Cd2InTaO6 [P21/c] | an optimally tuned hybrid (PBE-based, with a spin-orbit correction) | theoretical excess of the least direct gap over the band gap, by the optimally tuned hybrid: 0.00 eV
CrTi₂O₅ [C2/c, monoclinic] | r2SCAN meta-GGA | formation energy: -3.0 eV per atom